Simulation summary

When ZrTi2PdSi4 (space group Pm, monoclinic) is calculated with WC, the formation energy is -0.66 eV per atom. When Co2Pt2Cu3 (space group R3m, rhombohedral) is calculated with PET-OMat-S (machine-learned potential), the formation energy is 0.03 eV per atom. When Ca4Ag2ZnGa (space group R-3m, rhombohedral) is calculated with WC (remark: doubtful: it includes the strain energy of another functional's geometry), the formation energy is -0.33 eV per atom. We ran MACE-MPA-0 (machine-learned potential) on Ta3V3Pt2 (space group R32, rhombohedral) and found that its formation energy is -0.44 eV per atom.